With ωB97M-V/SMD//B3LYP-D4 with no outer waters, we obtain for aqueous [Sn(H3SiO4)(OH)4(H2O)]⁻ (octahedral, singlet, ligand bound by 1 O, protonated at O ×3; ligand, in any protonation state: silicate) a Wiberg bond order from Sn to the ligand's O of 0.48, a lowest Wiberg bond order from Sn to hydroxide of 0.52, a highest Wiberg bond order from Sn to hydroxide of 0.58 and a Wiberg bond order from Sn to water of 0.24.